{"compound": "adsorbate-free Co(0001)", "system": "surface Co atom (bonded to 9 Co, and to C of the adsorbate; level with the adsorbate-free surface's top heavy atom; one of 2 alike) beside intact adsorbed Mo(C6H6)2, adsorbed at a surface density of 1.19 × 10¹⁴ per cm²", "method": "PBEsol ΔSCF on r2SCAN+rVV10 geometries", "remark": "its lab check passed, but had no case like this; partly dissociated, with a bond stretched by over 18%; about the mean of a spin-split line", "Co 2p3/2 relative binding energy (substrate line set to zero) [eV]": -0.17}